Computed values

Co6AgCu (C2/m)
functional: optB88-vdW
density of states N(E) averaged over approximately E_F ± 0.4 eV: 1.212 states/eV per atom
spin polarization around the Fermi energy: -72.32 %
maximum spin magnetic moment on a single atom: 1.617 Bohr magnetons

TiCo4Cu (F-43m, no. 216)
functional: PBEsol+DMFT
largest long-lived d-shell local moment in the paramagnetic state: 0.525 Bohr magnetons
maximum short-time (τ = 0) d-shell moment: 1.625 Bohr magnetons